r2SCAN+rVV10 run on pyrochlore gadolinium titanate (100) covered by cubic zirconium nitride (100) finished: minimum atom–atom distance between film and substrate = 2.03 Å, interface dipole = -2.78 eV
r2SCAN+rVV10 run on platinum ditelluride monolayer supported on vanadium ditelluride finished: work of separation without relaxation = 0.299 J m-2, out-of-plane spacing between the 2D layer and the electrode = 3.54 Å, WF of the contact = 4.83 eV, VL shift on addition of the two-dimensional layer = -0.242 eV
r2SCAN+rVV10 with HSE06 band edges run on tetragonal tantalum dioxide (100)/zinc-blende aluminum antimonide (111)B Schottky contact (remark: this method failed a lab check: a barrier's change between two metals on one substrate) finished: Schottky barrier Φ_n = 1.37 eV, Schottky barrier Φ_p = 0.185 eV
r2SCAN+rVV10 run on silicon carbide (110) [F-43m] covered by hexagonal zinc oxide (10-10), fit 3 finished: work of separation = 3.06 J m-2, minimum atom–atom distance between film and substrate = 1.69 Å, interface dipole = -1.17 eV
r²SCAN run on hexagonal C2 Nb4 P3 Sn1 Ta2 in P-6m2, No. 187 finished: shear modulus G = 111 GPa, E-modulus = 281 GPa
BEEF-vdW against the same mixture relaxed again run on HoB3 in Pmc21, compare: mixture finished: BEEF-vdW decomposition energy ΔE_d (compound minus competing-phase mixture) = 46 meV per atom
r2SCAN+rVV10 run on cubic lead sulfide (100) covered by tetragonal lanthanum oxychloride (001), fit 2 finished: work of separation = 0.271 J m-2, minimum atom–atom distance between film and substrate = 3.35 Å, interface dipole = 0.000225 eV
r2SCAN+rVV10 with HSE06 band edges run on zirconium disulfide/WTeS heterobilayer (remark: this method failed a lab check: barrier for holes) finished: ΔE_v (WTeS relative to ZrS2) = 0.935 eV
r2SCAN+rVV10 run on Im-3m K(110) on I4/mcm Mo5Si3(101) finished: work of separation = 1.13 J m-2, minimum atom–atom distance between film and substrate = 3.14 Å, junction contact potential = -2.12 eV
r²SCAN run on a-Ta0.9Zr0.1O2.45–4H-SiC interface (remark: a learned potential made the glass) finished: gate insulator density ρ_ins = 6.54 g/cm^3, ε_inf (insulator) = 3.88
r2SCAN+rVV10 run on rhombohedral alumina(01-12) covered by hexagonal titanium(0001) finished: minimum atom–atom distance between film and substrate = 2.02 Å, interface dipole = 1.94 eV
HSE06 run on Mg2Zn2InNS4 in Pca21 finished: calculated minimum direct energy gap = 2.45 eV, calculated band-gap energy (incl. SOC) = 2.43 eV